crystal  space group  case  method  remark  result
NbC  Fm-3m, No. 225  vacancy-assisted In migration, on C's site, paired with a vacancy of C  optB86b-vdW on r²SCAN geometries  not checked against measurements; activation energies built on it missed their lab check  migration energy for three-dimensional diffusion 2.81 eV; energy of the highest solute–vacancy exchange transition state above the lowest-energy solute–vacancy pair 2.48 eV
pseudomorphic Si0.5Ge0.5 on Si(001)  -  Ge atom (bonded to 4 Si at 2.39 to 2.40 Å; 3.9 Å from the defect's centre; 0.7 Å into the Si0.5Ge0.5 from the interface) at a Si vacancy (charge 0; 3.5 Å into the Si0.5Ge0.5 from the interface) in a stack  hybrid DFT (HSE06)  one small model of the interface  ground-state Ge partial charge from intrinsic atomic orbitals -0.09 e
cubic Y2O3  Ia-3, No. 206  interstitial C diffusion, path: the lowest for long-range travel along one line, charge -2  DD-r²SCAN  a rival form or path lies close; not checked against measurements  ΔP_min, lowest principal value of the transition-state elastic dipole tensor less the orientational average of the ground-state one (P > 0 for expansion) -10.9 eV; middle principal value of the elastic dipole difference between the transition state and the orientational average of the ground state, positive for expansion -2.2 eV; largest eigenvalue of ΔP_ij = P_ij(saddle) − ⟨P_ij(ground state)⟩ averaged over orientations (positive for lattice expansion) 8.1 eV
monoclinic HfO2  P21/c, No. 14  Y_Hf–V_O complex, charge -1, on the O site with 3 Hf at 2.04 to 2.14 Å, atom: O with 2 Hf at 1.99 to 2.09 Å and 1 Y at 2.16 Å, 2.2 Å from the defect  DFT (r2SCAN)  the vacancy's electrons may be shared out unevenly  ground-state Bader charge of O -1.32 e; O Bader charge variation ΔQ with respect to the perfect lattice -0.03 e
α-cristobalite SiO2(101) slab bearing 4.9 single silanols (≡Si-OH) per square nanometer of surface  -  band of the scissor of CH2 bonded to two C (mixed with the bend of CH bonded to two C and Ru; 2 modes per cell) at the reacting site after the step Ru(chd)(CO)3 → Ru(chd)(CO)2* + CO (chd = 1,3-cyclohexadiene), 1.6 nm² cell  DFT-PBEsol  not checked against measurements; the product may have lower forms  I_IR per cell (E ⊥ surface) 0.4 km/mol
perovskite polymorph of KNbO3  -  (111) film at 0% biaxial strain, space group Cm, pseudocubic axes a ≤ b ≤ c, single domain at 0 K and fixed strain  DFT-PBEsol  the same calculation in r2SCAN+rVV10 missed its lab check; functionals give different space groups; the cell is polar, so this may be a frozen ferroelectric's response; r2SCAN+rVV10 missed a lab check of how strain shifts anatase's soft mode  out-of-plane polarization change ΔP_⊥ under a field of 1 MV/cm applied in the softer sense 4.99 μC/cm²; capacitive energy density at 1 MV/cm (E ⊥ film plane, softer bias direction) 2.59 J/cm³
β-phase ZrF4(-111)  -  ligand transfer F* + AlCl(CH3)2 → CH3* + AlFCl(CH3), which hands CH3 to a top Zr atom (originally bonded to 6 F), 1.80 nm² cell  HSE06-D3(BJ)//r²SCAN+rVV10  not checked against measurements  pre-reaction adsorption energy, negative for a bound state -1.27 eV; reaction energy from the separated reactants to the separated products 0.50 eV; reaction energy from the separated reactants to the adsorbed products, before desorption -1.17 eV; desorption energy of the gaseous reaction product 1.67 eV
F adsorbed on clean Ru(10-10), coverage 6.5 nm⁻²  -  reaction HF(g) → F(surface) + 1/2 H2(g), 0.92 nm² cell  RPBE//r²SCAN+rVV10  r2SCAN+rVV10 missed its lab check; its electronic state is in doubt; r2SCAN+rVV10's magnetism here may be an artefact  mean reaction energy between zero coverage and this coverage -0.22 eV
RhH(PF3)4 on the (111) surface of rhodium precovered with 7.6 hydrogen atoms per nm²  -  1.57 nm² cell  rev-vdW-DF2  -  net Bader charge of the adsorbate -0.40 e; work-function difference between the surface with and without the adsorbate 0.38 eV; largest harmonic frequency of the adsorbed species 1226 cm⁻¹
(111) facet of In2O3 in the bixbyite structure, hydroxylated to 3.4 bridging OH per nm²  -  O atom (in CHO2; bonded to C, and to In of the surface; one of 2 alike) of the adsorbed product of the step OH* + HCOOH → O2CH* + H2O, coverage 0.56 per nm²  HSE06 ΔSCF on r²SCAN+rVV10 geometries  the product may have lower forms  O 1s core-level binding energy (CLBE, from the surface's pre-adsorption vacuum level, aligned to one measured peak) 536.34 eV; O 1s binding energy shift relative to the substrate peak 2.52 eV
amorphous multicomponent oxide with In, Ga and Zn cations in a mole ratio of 3:2:1  -  O atom (of a hydroxyl; neighbours In at 2.07 Å (which has 5 O), In at 2.14 Å (6 O); H at 0.976 Å; 0.98 Å from the defect) at interstitial H (charge +1; as a hydroxyl; nearest metals In at 2.6 Å, Ga at 2.6 Å, In at 2.8 Å, In at 3.1 Å and In at 3.1 Å), 1 eV broadening, energy scale calibrated to ZnO's measured peak  r²SCAN with half a core hole  not checked against measurements; a learned potential made the glass; includes a lasting rearrangement of the glass  O K-edge absorption intensity at the top of peak 1 of 2 (as a cross section) 0.59 Mb; O K-edge XAS intensity at the top of peak 2 of 2 (as a cross section) 1.48 Mb
W at the Σ19 (331)[1-10] symmetric tilt grain boundary in fcc Cu  -  one solute atom per 1.11 nm²  DFT-PBEsol  the same calculation in r2SCAN missed its lab check  E_seg,min (from a bulk Cu substitutional site, negative if bound) -0.39 eV
amorphous In-Ga-Zn oxide (In:Ga:Zn = 1:1:2)  -  In atom (neighbours O at 2.10, 2.11, 2.12, 2.14 and 2.36 Å; nearest metal Ga at 3.22 Å; 4.22 Å from the defect) at an O vacancy with one H 3.6 Å away (charge 0; as H on metal; the missing O was bonded to 1 In, 1 Ga and 2 Zn; the metals nearest to the vacant site are In at 2.0 Å, In at 2.0 Å, Zn at 2.1 Å, Ga at 2.6 Å and Zn at 3.3 Å)  DFT (r2SCAN)  not checked against measurements; a learned potential made the glass; it may ionize in a larger cell; this method's Ga and In couplings were 30 to 70% too small in two measured radicals; the isotropic part lacks core polarization; this form is never the stable one in HSE06  ¹¹⁵In isotropic hyperfine coupling constant 173 MHz; smallest-magnitude principal value of the ¹¹⁵In hyperfine tensor 171 MHz; ¹¹⁵In A-tensor principal value (middle by absolute value) 172 MHz; ¹¹⁵In hyperfine interaction along the principal axis of strongest coupling 177 MHz
AlOs  Pm-3m, No. 221  Co_Al  PBEsol on r²SCAN geometries  -  μ(Co) 0.75 μB
SiH2I2* dissociation into SiH2I* and I* on Si-terminated Mo3Si(110) with 17.0 preadsorbed O atoms per nm²  -  1.35 nm² cell  harmonic transition-state theory on RPBE//rev-vdW-DF2  the layer has a lower arrangement that the search missed; the surface itself rearranges; counts from the reactant's rearranged layer; the top may be too high, as its layer is in a higher form than the reactant's; the search may have missed a lower arrangement of the layer; may include a further rebuilding of the surface; any barrier to entering the layer is left out; only an estimate, as no saddle converged  log10 of the reactive uptake coefficient at 300 °C, excluding site blocking by the layer -14.2
reaction Mo(PhEt)2* → Mo(cyclo[C(CHCH3)CHCHCHCHCH])(PhEt)* + H* on Mo(321) precovered with 7.8 H per nm²  -  1.67 nm² cell, PhEt: ethylbenzene  r²SCAN+rVV10//rev-vdW-DF2  the same calculation in rev-vdW-DF2 missed its lab check on clean surfaces' barriers; an adsorbate's ring lies on the surface, and has nearly left its metal  forward activation barrier from the adsorbed reactant 0.55 eV
Ir(acac)(CO)2* → Ir(CO)2* + acac* on Ir(111) with 15.5 Zn per nm² preadsorbed  -  1.61 nm² cell, acac: acetylacetonate  harmonic transition-state theory on optB88-vdW//rev-vdW-DF2  the same calculation in rev-vdW-DF2 missed its lab check on clean surfaces' barriers; DFT didn't follow the whole path; may be too fast, as any rise to the separated fragments isn't counted  200 °C forward rate constant, log10(k/s⁻¹) 4.9; 300 °C forward rate constant, log10(k/s⁻¹) 6.3; 400 °C forward rate constant, log10(k/s⁻¹) 7.2; log10 of the probability of reaction per surface impingement from the gas at 300 °C -2.4
ordered Mg0.125Zn0.875Se  F-43m, No. 216  Er_Mg, an ordered alloy  r²SCAN with HSE06 band edges  this method missed its lab check  highest stable defect charge state 1 e; lowest charge state that is stable 0.00 e
one magnesium atom incorporated on the silicon sublattice of CoSi2 at 1.9 Å below the Co/Si-terminated (110) face  -  -  rev-vdW-DF2  -  Δz of Mg from the topmost clean-surface atoms (positive outward) -1.86 Å; off-center displacement of Mg 0.01 Å; distance from the magnesium atom to its nearest cobalt neighbor 2.45 Å; distance from the magnesium atom to its nearest silicon neighbor 2.63 Å; q_Bader(Mg) 1.49 e; maximum displacement of the host atoms 0.18 Å
first transition state in the aqueous cleavage of the Si-H bond of Si(OH)3-H by F⁻ with NH4⁺  -  3 further explicit waters, etchant at 1 mol/L, its parts already together, associative path; at this point: Si-F forms  ωB97M-V/SMD//B3LYP-D4  -  bond order (Wiberg) of the Si–H linkage to the departing fragment 0.81; IAO charge on the central Si atom 1.66 e; IAO partial charge of the leaving hydrogen atom -0.25 e; Wiberg bond order (WBO) of the forming silicon–fluorine bond 0.23
antipolar orthorhombic (Pbca) HfO2 with Gd on 6.25% of the cation sites and compensating vacancies on 1.56% of the O sites  -  clamped to the polar phase's (001) plane at -2% biaxial strain, in its own lowest orientation, one quasi-random Hf30Gd2O63 cell  DFT (r2SCAN)  not checked against measurements; 4f levels left out  calculated band gap E_g (counting any defect levels) 4.50 eV
monoclinic ZrO2  -  Al_Zr–N_O complex, charge +3, spin 1/2, on the O site with 3 Zr at a mean 2.09 Å, about C1 symmetry, nucleus: N with 2 O at 1.30 to 1.35 Å, 1 Al at 1.92 Å and 1 Zr at 2.86 Å, part of the defect and with the most spin  hybrid DFT (HSE06)  -  p-orbital spin population in the atom's PAW sphere 0.397 electrons
amorphous multicomponent oxide with In, Ga and Zn cations in a mole ratio of 5:1:3  -  Zn atom (bonded to 3 O and 1 H; to 4 O without the defect; 1.78 Å from the defect) at an O vacancy with one H 3.8 Å away (charge -1; as H on metal; the missing O was bonded to 1 Ga and 2 Zn; the metals nearest to the vacant site are In at 1.6 Å, In at 1.8 Å, Zn at 1.9 Å, Zn at 3.5 Å and In at 3.6 Å)  DFT (r2SCAN)  such values missed their lab check; a learned potential made the glass; it may ionize in a larger cell; metals trap two of the electrons, and in HSE06 such forms are almost never as stable as charge +1  ⁶⁷Zn NQCC (C_Q) -25.4 MHz; electric field gradient asymmetry parameter 0.80
gaseous Co(NH2)  -  name: amidocobalt  binary-encounter-Bethe (BEB) theory on G0W0 levels//ωB97X-D3(BJ)  not checked against measurements; spin-contaminated  k_ion (Maxwellian electrons, k_BT = 2 eV) 5.5e-16 m³/s; k_ion (Maxwellian electrons, k_BT = 3 eV) 3.1e-15 m³/s; k_ion (Maxwellian electrons, k_BT = 5 eV) 1.5e-14 m³/s; k_ion (Maxwellian electrons, k_BT = 10 eV) 6.1e-14 m³/s
amorphous multicomponent oxide with In, Ga and Zn cations in a mole ratio of 3:1:1  -  O atom (bonded to 1 In and 2 Ga at 1.83 to 2.11 Å), defect-free, quenched sample 5  r²SCAN with semicore states  such values missed their lab check; a learned potential made the glass  ¹⁷O quadrupolar coupling constant C_Q 4.77 MHz
the first transition state in the aqueous cleavage of the In-N bond of InCl2(H2O)-NHIn(OH)2(H2O) (a cluster model of InN) by H3PO4  -  3 further explicit waters, etchant at 1 mol/L, a path on which the metal first binds the new group; at this point: In-O forms  B3LYP-D4/C-PCM  -  In–N(leaving group) distance 2.160 Å; magnitude of the imaginary frequency ν‡ 65 cm⁻¹; bond-forming In–O distance 3.324 Å; entering group–reaction centre–leaving group angle 71 deg
LiF (100) surface  -  ligand transfer F* + SiCl(CH3)3 → Cl* + SiF(CH3)3, which hands Cl to a top Li atom (originally bonded to 5 F), 1.18 nm² cell  r²SCAN+rVV10  not checked against measurements; the product has a lower form  reaction energy from the separated reactants to the separated products 1.59 eV; desorption energy of the gaseous reaction product 1.14 eV
m-HfO2(010) between Pt(111) electrodes  -  Hf atom (bonded to 4 O at 1.97 to 2.08 Å, 1 Pt at 2.67 Å and 1 N at 2.74 Å; bonded to the added N; 2.5 Å into the monoclinic HfO2(010) from the electrode's outer plane) at interstitial N (1.2 Å outside the electrode's outer plane) in a stack  PBEsol ΔSCF on r²SCAN geometries  atoms' shifts narrowly missed their lab check; one small model of the interface; the oxide's binding energies are probably too high  Hf 4f binding energy relative to gas-phase HfF4 (solid referenced to the Fermi level, gas to the vacuum level) -9.23 eV
the reaction SiHCl3* → SiCl3* + H* on Si-terminated tetragonal MoSi2(112) precovered with 19.4 Mo per nm²  -  1.24 nm² cell  RPBE//rev-vdW-DF2  the path may rise further; only an estimate, as no saddle converged; further bonds break past the saddle  E_TS relative to the gas-phase reactant 0.31 eV
4H-SiC  -  defect pair of vanadium incorporated on the Si sublattice and a Si monovacancy, in its lowest form at each charge  DFT (r2SCAN)  the spin is unsure; not checked against measurements  relaxation volume (charge state -3, electron reservoir at the VBM) 6.8 Å^3; relaxation volume (charge state -3, electron reservoir at the CBM) 5.7 Å^3; formation energy shift per percent of tensile biaxial (001) strain, q = -3, at E_F = E_V -160 meV/%; lowest slope of formation energy vs. tensile strain among defect orientations, uniaxial stress along [100], charge -3, Fermi level at the valence band maximum -90 meV/%; max. dE_f/dε over orientations (uniaxial stress ∥ [100], tensile ε > 0, q = -3, E_F = E_VBM) -48 meV/%
theta-Al2O3  -  Ga_Al–V_Al complex, charge -2, spin 1/2, on the Al site with 4 O at a mean 1.77 Å and the Al site with 4 O at a mean 1.77 Å, about C1 symmetry, nucleus: Al with 6 O at 1.81 to 2.09 Å, part of the defect, 6.33 Å from the atom with the most spin  hybrid DFT (HSE06)  the isotropic part lacks core polarization  smallest-magnitude principal component of A(²⁷Al) -0.09 MHz; ²⁷Al principal hyperfine constant A_ii (middle in magnitude) 0.11 MHz; principal ²⁷Al hyperfine coupling of largest magnitude -0.11 MHz
clean Si(001)-(2×1) with its surface layer replaced by As  -  neutral Ga atom on Si's site, 2.36 nm² cell  RPBE//r²SCAN+rVV10  r2SCAN+rVV10 missed its lab check  energy change on moving the atom from the ninth to the second layer -0.39 eV; segregation energy from layer 9 to layer 3 (between dimer rows), negative if favorable -0.22 eV; segregation energy from layer 9 to layer 4 (between dimer rows), negative if favorable -0.12 eV; segregation energy from the ninth to the fourth atomic layer (under a dimer row), negative if favourable 0.14 eV; ΔE(9→6), negative when favorable -0.02 eV